Calculated properties

Compound  Space group  System  Functional  Calculated band gap [eV]
Pb$_4$SSe$_2$Te  R$\bar{3}$m, #166  R3m configuration, 40% heteroatomic pairs  HSE06  0.9